First-principles data

formula; symmetry; theory; remark; formation energy [eV per atom]
Sn3Ge3Se2Te4; Cm; SCAN; doubtful: it includes the strain energy of another functional's geometry; -0.2
H6KMnNa; P4/nmm, no. 129; PET-OMat-S (machine-learned potential); -; -0.1